First-principles data

| Formula | Space group | Case | Theory | Remark | Result |
|---|---|---|---|---|---|
| TiFeAs | P-62m | - | PBEsol+DMFT | - | largest lasting moment of a d shell in the paramagnet 0.529 μB; largest instantaneous moment of a d shell 1.795 μB; mass enhancement of the quasiparticles 1.531 |
| Fe3Sn4 | C2/m | at 3 GPa | PBEsol+DMFT | - | largest lasting moment of a d shell in the paramagnet 1.215 μB; largest instantaneous moment of a d shell 2.038 μB; mass enhancement of the quasiparticles 2.746 |
| SrMnNiGe₂ | C2 | - | PBEsol+DMFT | - | largest lasting moment of a d shell in the paramagnet 3.462 μB; largest instantaneous moment of a d shell 3.626 μB |
| CoP2O6 | P-31m | - | PBEsol+DMFT | not the ground state | largest lasting moment of a d shell in the paramagnet 2.892 μB; largest instantaneous moment of a d shell 2.911 μB |
| CaWMnP₂ | I4̄m2 | uniaxially strained by +2% along [100], zero transverse strain | PBEsol+DMFT | - | largest lasting moment of a d shell in the paramagnet 2.248 μB; largest instantaneous moment of a d shell 2.726 μB |
| Ti₂TaC | P6₃/mmc | at p = 10 GPa | PBEsol+DMFT | - | largest lasting moment of a d shell in the paramagnet 0.102 μB; largest instantaneous moment of a d shell 1.548 μB; mass enhancement of the quasiparticles 1.069 |
| Mo₂VSe₂Te₄ | P3m1 | - | PBEsol+DMFT | - | largest lasting moment of a d shell in the paramagnet 0.726 μB; largest instantaneous moment of a d shell 1.915 μB; mass enhancement of the quasiparticles 1.668 |
| C₁₆H₂₈CuN₂O₂ | C2/c | (100) biaxial strain, ε = -1.5% | PBEsol+DMFT | - | largest lasting moment of a d shell in the paramagnet 0.814 μB; largest instantaneous moment of a d shell 0.924 μB |
| ZrTa₄Mo | Amm2 | - | PBEsol+DMFT | - | largest lasting moment of a d shell in the paramagnet 0.077 μB; largest instantaneous moment of a d shell 1.735 μB; mass enhancement of the quasiparticles 1.014 |
| Pt₃Ni₃Zn₂ | Pmmm | - | PBEsol+DMFT | - | largest lasting moment of a d shell in the paramagnet 0.367 μB; largest instantaneous moment of a d shell 1.027 μB; mass enhancement of the quasiparticles 1.985 |
| La₂Ni₄ZnAl₃ | P4̄m2 | - | PBEsol+DMFT | - | largest lasting moment of a d shell in the paramagnet 0.073 μB; largest instantaneous moment of a d shell 0.970 μB; mass enhancement of the quasiparticles 1.138 |
| C₂₀H₁₂N₄NiS₈ | P1̄ | at p = 4 GPa | PBEsol+DMFT | - | largest lasting moment of a d shell in the paramagnet 0.188 μB; largest instantaneous moment of a d shell 0.999 μB; mass enhancement of the quasiparticles 1.089 |
| NiPtO₃ | R3̄ | - | PBEsol+DMFT | - | largest lasting moment of a d shell in the paramagnet 1.856 μB; largest instantaneous moment of a d shell 1.905 μB |
| TaCoGa₂ | Cmcm | - | PBEsol+DMFT | - | largest lasting moment of a d shell in the paramagnet 0.127 μB; largest instantaneous moment of a d shell 1.387 μB; mass enhancement of the quasiparticles 1.170 |
| MgNbCo₂ | Fm3̄m | - | PBEsol+DMFT | - | largest lasting moment of a d shell in the paramagnet 0.428 μB; largest instantaneous moment of a d shell 1.758 μB; mass enhancement of the quasiparticles 1.781 |
| Fe₃PtPdNi₇ | Pmmm | - | PBEsol+DMFT | - | largest lasting moment of a d shell in the paramagnet 2.685 μB; largest instantaneous moment of a d shell 2.862 μB |